DFT results

r²SCAN run on Y2IrIn8 (P4/mmm) finished: electrons per atom (filled shells, In 5p) = 2.0, band centre from the Fermi level (filled shells, In 5p) = -3.40 eV
r²SCAN run on Sc2BaAs2O (P4/mmm) finished: unscreened plasma energy of free electrons = 2.12 eV, least unscreened plasma energy over polarisations = 1.67 eV, lowest plasmon = 9.57 eV, sunlight absorbed by an opaque piece = 69 %, daylight through a 10 nm film = 53 %, width of hyperbolic range = 0.03 eV